{"formula": "orthorhombic Ta₃RuRh₂", "sg": "Imma", "xc": "r2SCAN", "colour CIELAB (L*)": 79, "colour CIELAB (a*)": -3, "colour CIELAB (b*)": -2, "colour CIELAB (C*)": 4}